Compound	Case	Functional	Remark	Result
a free-standing (010) film of 6 cation layers cut from polar orthorhombic (Pca21) Hf0.5Zr0.5O2	polar axis c, Hf and Zr in alternate planes, with 2 HCl taken up on each face per 27 Å² cell	PBEsol on r²SCAN+rVV10 geometries	not checked against measurements; sensitive to the arrangement of H	abs(E_vac(top face) − E_vac(bottom face)) 0.00 eV
a free-standing (100) film of 6 cation layers cut from monoclinic (P21/c) HfO2	with 2 H2O taken up on each face per 27 Å² cell	LDA on r²SCAN+rVV10 geometries	not checked against measurements; sensitive to the arrangement of H	abs(E_vac(top face) − E_vac(bottom face)) 0.00 eV
free-standing (110) slab of monoclinic (P21/c) ZrO₂ with 8 cation layers	with 3 HF taken up on each face per 39 Å² cell	r²SCAN+rVV10	not checked against measurements; sensitive to the arrangement of H	abs(E_vac(top face) − E_vac(bottom face)) 0.00 eV; change in ionization potential relative to the bare film (from the bulk VBM, averaged over both surfaces) 1.93 eV